LAK on r2SCAN geometries predicts that an O atom (bonded to 1 In and 3 Zn; 3.18 Å from the defect) at interstitial H (charge -1; as a hydroxyl; nearest metals Zn at 2.3 Å, Zn at 2.3 Å, Zn at 2.6 Å, Zn at 2.7 Å and In at 2.8 Å) in a-InGaZnO (In:Ga:Zn = 1:3:6) (remark: such values missed their lab check; a learned potential made the glass; metals trap two of the electrons, and in HSE06 such forms are almost never as stable as charge +1) has a ¹⁷O quadrupole coupling C_Q (eQV_zz/h) of 2.10 MHz.
DD-RSH-CAM gives Ti on Zn's site in MgZn3Se4 (P-43m) (an ordered alloy) (remark: this method missed its lab check on levels) a photoluminescence linewidth at 300 K for recombination of a valence-band hole with the defect in charge state 0 of 0.35 eV.
r2SCAN+rVV10 predicts that the band of the bend of SiH bonded to two Ge and Si (2 modes per cell) at the reacting site after the step PH3(g) → PH2* + H* (at the two atoms of one dimer (bare Si and bare Si)) on clean Si<sub>0.25</sub>Ge<sub>0.75</sub>(001) with the 2×1 reconstruction (cell area 2.5 nm²) (remark: the product may have lower forms) has a harmonic vibrational frequency (intensity-weighted average) of 610 cm⁻¹ and a harmonic band position after H → D exchange of 454 cm⁻¹.
DFT-r2SCAN gives a Mn-for-Si substitution in zinc blende carborundum (spin-polarized, total moment 3 μB at charge state 0 and 4 μB at charge state -1) (remark: such energies were too low in their lab check) a vertical photoionization energy for electron emission from charge state -1 of 0.54 eV and a vertical optical emission energy, defect to valence band, charge -1 before capture of 1.19 eV.
DFT-r2SCAN predicts that Fe diffusing interstitially in cubic W (wolfram) (#223) (remark: not checked against measurements; activation energies built on it missed their lab check) has a 3D migration barrier of 0.78 eV.
DFT-HSE06 predicts that a complex of a Cl-for-O substitution and a Zn-for-Ga substitution in monoclinic gallium sesquioxide (charge +1, spin 1/2, on the Ga site with 4 O at a mean 1.84 Å and the O site with 3 Ga at a mean 1.91 Å, about C1 symmetry, nucleus: Ga with 4 O at 1.82 to 1.90 Å, 1.9 Å from the atom with the most spin) (remark: the isotropic part lacks core polarization) has a Fermi contact term for ⁶⁹Ga of -56.9 MHz and an anisotropic part (A∥ − a<sub>iso</sub>)/2 of the ⁶⁹Ga hyperfine interaction of -0.87 MHz.
r2SCAN+rVV10 with HSE06 band edges predicts that a Rh-for-In substitution in InP (indium monophosphide) (remark: unreliable, as a larger cell changes the relaxation energy greatly) has a reorganization energy for electron capture by the q = +1 defect of 0.23 eV.
r2SCAN-D4//ωB97X-D3(BJ) predicts that the gas-phase dissociation YCl3(PMe3) → YCl3 + PMe3 (remark: not checked against measurements) has a bond dissociation energy at 0 K of 1.49 eV.
DFT-HSE06 gives a complex of a Si-for-Al substitution and a N self-interstitial in AlN (aluminium nitride) (charge +1, spin 1/2, about Cs symmetry, nucleus: N with 1 N at 1.35 Å and 3 Al at 1.88 to 1.96 Å, 1.35 Å from the atom with the most spin) an isotropic hyperfine parameter A<sub>iso</sub> of ¹⁴N of 8.57 MHz, a ¹⁴N dipolar HFCC A<sub>dip</sub> (A∥ = A<sub>iso</sub> + 2A_dip) of 18.3 MHz, a C<sub>Q</sub>(¹⁴N) of -4.43 MHz, an EFG asymmetry parameter η of 0.53, a site spin magnetisation (Voronoi-cell integration) of 0.326 electrons and a s-orbital spin population in the atom's PAW sphere of 0.007 electrons.
DD-PBE0 predicts that an O vacancy holding one H in amorphous In-Sn oxide (In:Sn = 9:1) (per-site values, averaged) (remark: a learned potential made the glass; not checked against measurements) has a ΔE<sub>r</sub> per H, empty vacancy (charge 0) + H<sub>2</sub>(g) → filled vacancy (charge +1), Fermi level at the conduction-band minimum, negative = exothermic of -0.51 eV and a ΔE<sub>r</sub> per H, empty vacancy (charge +2) + H<sub>2</sub>(g) → filled vacancy (charge +1), Fermi level at the conduction-band minimum, negative = exothermic of -0.12 eV.
PBEsol on HSE06 geometries predicts that a complex of a substitutional Zn impurity and an interstitial Ni atom in Si (elemental silicon) (charge 0, spin 1, about C3v symmetry, nucleus: Zn with 4 Si at 2.26 to 2.52 Å and 1 Ni at 2.30 Å, part of the defect, 2.3 Å from the atom with the most spin) (remark: the ground state is unsure; the isotropic part lacks core polarization) has an a<sub>iso</sub>(⁶⁷Zn) of -1.60 MHz and a b(⁶⁷Zn) (hyperfine convention A∥ = a + 2b) of -3.25 MHz.
RPBE+D4 predicts that Ru diffusion in the Cu bulk (remark: the same calculation in r2SCAN missed its lab check) has an activation energy of diffusion, E<sub>a</sub>, with any defect formation energy included of 2.90 eV.
HISS predicts that interstitial-type O defect near the boundary of non-crystalline HfO<sub>2</sub> on non-crystalline Al<sub>2</sub>O<sub>3</sub> (amorphous Al<sub>2</sub>O<sub>3</sub> layer, 5.1 Å away from interface 2, bonded to 2 oxygen when the charge is +2 and to 3 aluminum when it is -2, Fermi level at the top of the valence band of amorphous HfO<sub>2</sub>, with respect to O<sub>2</sub> molecules) (remark: one site in one model; the defect moves or rebonds away from this site; not checked against measurements) has an E^f (q = 0) of 1.07 eV and an E^f (q = -1) of 3.66 eV.
rev-vdW-DF2//r2SCAN+rVV10 predicts that the ligand transfer F* + TiCl4 → Cl* + TiFCl3, which hands Cl to a top Sn atom (originally bonded to 5 O and 1 F) on fluorinated rutile SnO2(110), with 9.3 F per nm² (1.29 nm² cell) (remark: r2SCAN+rVV10 missed its lab check on barriers; a higher saddle may lie on the way; sensitive to the slab's thickness) has a reaction barrier with respect to the adsorbed reactant of 0.37 eV, a saddle-point energy relative to the separated reactants of 0.06 eV and a reverse activation barrier relative to the adsorbed products of 0.81 eV.
r2SCAN+rVV10 gives the etch step (*N)2SiF2 + ClF3(g) → (*N)SiF3 + *N(ClF2) (ClF3 breaking the Si-N back bond; once the site has reacted with 1 HF) on a-Si<sub>3</sub>N<sub>4</sub> with coverages of 4.3 nm⁻² for F and 4.3 nm⁻² for NH (at the Si atom initially bonded to two F (1.58, 1.58 Å) and two N (1.72, 1.74 Å), 1.72 Å bond cleaved, 1.16 nm² surface cell) (remark: one patch of a glass that a learned potential made; one site of one small amorphous model; the surface is metastable, as it has a lower form) a Hirshfeld charge at the saddle point on the Si atom taking part in the reaction of 0.55 e, a Hirshfeld charge at the saddle point on the Cl atom taking part in the reaction of 0.28 e and a Hirshfeld charge at the saddle point on the F atom taking part in the reaction of -0.22 e.
ωB97X-D3(BJ) predicts that the gas-phase oxidative addition Rh(Me-amd)(CO)2 + PH3 → RhH(Me-amd)(PH2)(CO)2 (Me-amd: N,N'-dimethylacetamidinate) has a ΔS‡(298 K, 1 bar) relative to separated reactants on the singlet surface of -146.4 J/(mol K) and a ΔZPE‡ (singlet, relative to separated reactants) of 0.9 kJ mol⁻¹.